[r2SCAN] (11-21) MnPdGe surface (space group P-62m, no. 189): specific surface energy = 1.05 J m-2
[r2SCAN+rVV10] NaSbBr4 (space group P2/c), (110) surface: specific surface energy = 0.20 J m-2
[DD-RSH-CAM] CaZn2As2 (space group P-3m1, no. 164): computed band gap energy Eg from DD-RSH-CAM = 1.32 eV
[NEVPT2] beta-magnesium molybdate: E(³T_2) of Ni²⁺ = 0.953 eV, Ni²⁺ ³A_2 → ³T_1(F) transition energy = 1.62 eV, ligand-field excitation energy to the ³T_1(P) state of nickel(II) = 3.26 eV
[r2SCAN] (230) CdZn3O4 surface (space group Pmn2_1, no. 31): specific surface energy = 1.08 J m-2
[r2SCAN] DyZrPd6 (space group Fm-3m, no. 225): volume = 16.4 Å³/atom
[r2SCAN+rVV10] Dy4Se3 (space group R-3m, no. 166): D_calc = 8.40 g/cm^3, E_compound − E_competing phases = 25 meV/atom, DOS at EF = 0.38 per eV per atom
[r2SCAN] CuCdIn4 (space group P4/mcc, no. 124): bulk modulus = 54 GPa
[r2SCAN] LiNbN2 (space group Pnma), (010) surface: specific surface energy = 0.73 J m-2
[the study of a defect (r2SCAN, against HSE06's band edges)] SiN2 (space group Pa-3, no. 205), Si-site Ge: ΔHf of the defect at EF = E_VBM + Eg/2 in its most favorable growth limit = 0.15 eV
[r2SCAN+rVV10] half-Heusler TiPdSn (space group F-43m), neutral Pd vacancy, Pd-rich: E_f = 2.72 eV
[HSE06] Sm3AgN (space group Imma, no. 74) (remark: 4f levels left out): computed bandgap energy = 0.00 eV
[HSE06 with spin-orbit coupling where it matters, averaged at 300 K, over all directions] Mg4Te3S (space group I-42m, no. 121): average hole effective mass (HSE06) = 1.40 m_e
[r2SCAN] (1-11) Ba8Sr7Bi8In8ZrO48 surface (space group P1, no. 1) (remark: may be polar): specific surface energy = 0.97 J m-2
[HSE06] La2B4O9 (space group P-1, no. 2): computed direct band gap = 6.92 eV, D_calc = 5.00 g/cm^3, E_compound − E_competing phases = 5 meV/atom
[r2SCAN+D3] Bi2Te2S (space group R-3m, no. 166): computed band gap of the free-standing monolayer = 1.23 eV